crystal, symmetry, case, method, remark, result
CrRh4, I4/m, -, r2SCAN meta-GGA, -, unit-cell edge length a 5.996 Å; unit cell dimension c 3.812 Å; D_calc 11.24 g/cc; mean NN distance 2.673 Å
Al3CuCo3, R3m, uniaxially strained by +3% along [0001], HSEsol, -, total magnetic moment per atom 0.7 μB per atom
MoW4TaN6, P3m1, -, PET-MAD-S 1.6 (machine-learned potential), -, volume per atom 12 Å³/atom
NiCo3Mn4, P4/mmm, -, DFT-LDA, -, volume per atom 11 Å³/atom
Y4SnPTe2, P2/m, P2/m order with 46% unlike pairs, HSEsol, -, calculated E_g 0.0 eV
1T-ZrTe2, P-3m1, +1.6% axial strain along [1-100] at fixed cross-section, MN15-L, -, DOS near E_F (about ±0.2 eV) 0.237 states/eV per atom; average Fermi velocity 3.840 10⁵ m/s
BiAg2LiSe4, I-4, -, PET-MAD-S 1.6 (machine-learned potential), without LO-TO splitting, highest Γ-point phonon frequency 343 1/cm
ReCs2F6, P-3m1, -, AM05, -, total magnetic moment per atom 0.3 μB per atom
CuIr4MnGe2, P4/mmm, -, PET-OMat-S (machine-learned potential), not the ground state, volume per atom 14 Å³/atom
Ga3InPAs2Sb, P1, -, r2SCAN meta-GGA, -, formation energy from the elements -0.4 eV/atom
ZnSiSbAs, I212121, -, vdW-DF3-opt2, -, volume per atom 25 Å³/atom
PdCaPO6, P312, under biaxial strain of -3.6% in the (0001) plane, DFT (PBEsol), -, calculated E_g 0.0 eV